Computed values

Calculations on rhombohedral dicobalt trisulfate (space group R3̄c, rhombohedral) with r²SCAN+U yield a shortest S–O bond length of 1.47 Å and a shortest Co–O bond length of 1.97 Å.